FeSi (space group Pm-3m), -1% biaxial strain in the (110) plane by r²SCAN (remark: doubtful: the average over energy may be far from the value at the Fermi level itself, and can even change the other way) → DOS within ~0.2 eV of EF 0.263 states/eV per atom
Pt₂CaBP (space group No. 107), keeping the CaCo₂BP lattice by LDA → DOS within ~0.2 eV of EF 0.323 states/eV per atom
WTa₄ (space group No. 87) by r²SCAN → DOS within ~0.2 eV of EF 0.998 states/eV per atom
AuIr₅ (space group No. 123) by r²SCAN → DOS within ~0.2 eV of EF 0.880 states/eV per atom